First-principles data

## Au4 Co4 Mn5 Sn1 in Cmmm, no. 65
r2SCAN results
highest magnetic moment on any atom: 3.71 μB
saturation magnetization: 0.00 T
unsigned degree of spin polarisation at EF: 0.00 %
energy gain of the FM state over the most stable alternative spin configuration: -13 meV per magnetic atom

## Ca1 N2 Pb1 in R-3m, no. 166
r2SCAN+rVV10 results
magnetic moment: 0.00 μ_B/atom

## CsRbLa2Th2Ti2O12 in P4mm
r2SCAN results
calculated minimum direct band gap: 2.22 eV

## Fr1 Ga1 O4 Si1 in Pna21, no. 33
r2SCANh results
volume per atom: 17.2 Å³/atom

## yttrium disilicate in C2, no. 5
HSE06 results
calculated minimum direct band gap: 6.40 eV

## Pb26TeSe27 in I4/mmm
r2SCAN results
rigidity modulus: 25 GPa
elastic modulus: 65 GPa

## Au5 Ge3 La2 in Ibam, no. 72, (120)-oriented surface
r2SCAN results
surface energy per unit area: 0.88 J m⁻²

## MgGeP2 in I-42d
r2SCAN results
density: 2.99 g/cm3
decomposition energy (negative if stable): 4 meV per atom
cohesive energy Ec: 3.49 eV atom⁻¹
observed: MgGeP2 (sphalerite, F-43m): density = 2.92 g/cm³ (298 K, X-ray)

## Ag1 As1 Li2 in Cmcm, no. 63, (110)-oriented surface
r2SCAN+rVV10 results
valence band maximum below the vacuum level: 3.74 eV

## Ga4Si9P10Te3 in Pm-3
HSE06 results
calculated minimum direct band gap: 0.92 eV

## Be4 Cu1 Pd1 in F-43m, no. 216
r2SCAN+rVV10 results
density: 6.11 g/cm3
decomposition energy (negative if stable): -6 meV per atom
cohesive energy Ec: 4.32 eV atom⁻¹
DOS at the Fermi level: 0.23 per eV per atom

## Ni2 Pt1 Ru1 in P4/mmm, no. 123
r2SCAN results
volume per atom: 12.9 Å³/atom

## Cu7 K1 O32 W8 in C2, no. 5
r2SCAN+U results
density: 7.59 g/cm3
decomposition energy (negative if stable): 57 meV per atom

## Al1 Au1 Pd2 in P4/mbm, no. 127, (110)-oriented surface
r2SCAN results
surface energy per unit area: 1.61 J m⁻²

## Mo4 N6 Pt15 Ti13 in Pm-3m, no. 221
r2SCAN results
magnetic moment: 0.00 μ_B/atom

## Mo3 N4 Ti1 in P63mc, no. 186
r2SCAN results
formation energy from the elements: -0.82 eV atom⁻¹